Simulation summary

PBE+D3(BJ) predicts that an atomically thin sheet of alpha-SnO in P4/nmm, No. 129 (1 monolayer) has an average nearest-neighbour interatomic distance of 2.247 Å, a thickness between the outermost atoms of 2.371 Å and a lattice parameter a of 3.816 Å.
PBEsol predicts that the (001) surface of CoFe in Cmme (7.9 Å film) has an average nearest-neighbour interatomic distance of 2.369 Å, a slab thickness between the outermost nuclei of 5.821 Å and a minimum interatomic distance of 2.369 Å.